Computed values

Crystal  Space group  Case  Method  Remark  Result
single CuInP2S6-type layer of CuLaP2Se6  -  uniform polarization reversal at fixed lattice  LDA  not checked against measurements  polarisation switching barrier 132.37 meV per 10-atom cell
SiH2I2* → SiH2I* + I* on CoSi(100) (Co/Si-terminated) with 2.6 nm⁻² of preadsorbed acetylacetonate  -  1.56 nm² cell, acac: acetylacetonate  optB88-vdW//rev-vdW-DF2  the same calculation in rev-vdW-DF2 missed its lab check on clean surfaces' barriers; it may split as it lands  forward activation barrier from the adsorbed reactant 0.21 eV
initially bare amorphous HfO2 surface at an adsorbed HCl coverage of 10.0 nm⁻²  -  removal of one surface atom as H2O(g), in-plane supercell area: 1.20 nm2  HSE06//r²SCAN+rVV10  not checked against measurements; a rebuilt layer, which a real surface needn't reach; an upper bound; one patch of a glass that a learned potential made  lowest removal energy found among the sites, with any ligands supplied by the surface 0.85 eV
a single Co adatom on Cu(111) with Co in a quarter of its top layer  -  -  r²SCAN+rVV10  this method missed its lab check on metal adatoms; the added element's arrangement is assumed  adatom adsorption energy, E_ads = E(slab+atom) − E(slab) − E(atom) -3.400 eV
Ni adatom on W(211)  -  -  PBEsol  the same calculation in r2SCAN+rVV10 missed its lab check on metal adatoms  adatom adsorption energy, E_ads = E(slab+atom) − E(slab) − E(atom) -5.786 eV
the reaction Ru(cod)(CO)3* + O* → Ru(cyclo[CCH2CH2CHCHCH2CH2CH])(CO)3* + OH* on Ru(0001)  -  cod: 1,5-cyclooctadiene  harmonic transition-state theory on rev-vdW-DF2  this method missed its lab check on barriers; a ligand is bound by another atom than usual; an adsorbate's ring lies on the surface, and has nearly left its metal; only an estimate, as no saddle converged  log10 k_b (s⁻¹ per site, unit coverages) at 300 °C -1.8
rock-salt PbSe  Fm-3m  W on Pb's site  DD-RSH-CAM  spin-orbit coupling matters here, and is left out; less sure for a partly filled d or f shell; a charge may not be stable; this method missed its lab check  transition level ε(4+/3+) measured from the VBM 0.01 eV; transition level ε(4+/3+) measured down from the CBM 0.52 eV; transition level ε(3+/2+) measured from the VBM 0.02 eV; transition level ε(3+/2+) measured down from the CBM 0.52 eV; transition level ε(2+/+) measured from the VBM 0.17 eV; transition level ε(2+/+) measured down from the CBM 0.37 eV
amorphous In-Ga-Zn oxide (In:Ga:Zn = 10:1:1)  -  O atom (of a hydroxyl; neighbours In at 2.25 Å (which has 6 O), In at 2.27 Å (6 O), In at 2.28 Å (6 O); H at 0.983 Å; 0.98 Å from the defect) at interstitial H (charge +1; as a hydroxyl; nearest metals In at 2.8 Å, In at 2.9 Å, In at 2.9 Å, In at 3.0 Å and In at 3.0 Å)  r²SCAN ΔSCF  a learned potential made the glass; includes a lasting rearrangement of the glass; without the cell's charged background, about 0.2 eV higher per unit of positive charge  O 1s core-level shift (CLS) from the mean O binding energy in the pristine film 1.23 eV
amorphous In-Ga-Zn oxide (In:Ga:Zn = 5:1:3)  -  O atom (of a hydroxyl; neighbours In at 2.25 Å (which has 3 O), In at 2.27 Å (6 O), In at 2.34 Å (6 O); H at 0.986 Å; 0.99 Å from the defect) at interstitial H (charge -1; as a hydroxyl; nearest metals In at 2.3 Å, Zn at 2.5 Å, In at 2.5 Å, In at 2.7 Å and Zn at 3.0 Å)  LAK ΔSCF on r²SCAN geometries  a learned potential made the glass; metals trap two of the electrons, and in HSE06 such forms are almost never as stable as charge +1; includes a lasting rearrangement of the glass; without the cell's charged background, about 0.2 eV higher per unit of positive charge  O 1s core-level shift (CLS) from the mean O binding energy in the pristine film 1.21 eV
Ge(110), with one H on each top Ge atom  -  etch step (*Ge)(*GeH)2GeF + HF(g) + HF(g) → (*GeH)2GeF2 + *GeH + HF(g) (HF breaking the Ge-Ge back bond, with a second HF as the proton's relay), 1.36 nm² cell  r²SCAN+rVV10  -  change in perpendicular dipole moment per cell from the starting surface to the end of the step (positive towards the vacuum, any evolved gas removed) -0.27 e Å
Si on Ga's site with added H near the interface of Al2O3 on GaN(0001)  -  depth 3.5 Å in the GaN, Ga-polar (0001) face against Al2O3, interface 1  HISS  one site in one model; a metastable level in HSE06; the passivant doesn't stay bonded at the defect; the same calculation in HSE06 missed its lab check  ε(+1/0) − E_VBM, GaN 1.82 eV
gaseous YCp2(SiH3)  -  name: bis(cyclopentadienyl)(silyl)yttrium  G0W0@ωB97X-D3(BJ)//ωB97X-D3(BJ)  not checked against measurements  BE of occupied level 1 (levels counted from the highest, degeneracies grouped) 7.8 eV; BE of occupied level 2 (levels counted from the highest, degeneracies grouped) 9.0 eV; BE of occupied level 3 (levels counted from the highest, degeneracies grouped) 9.3 eV; BE of occupied level 4 (levels counted from the highest, degeneracies grouped) 10.9 eV; BE of occupied level 5 (levels counted from the highest, degeneracies grouped) 13.0 eV; BE of occupied level 6 (levels counted from the highest, degeneracies grouped) 13.3 eV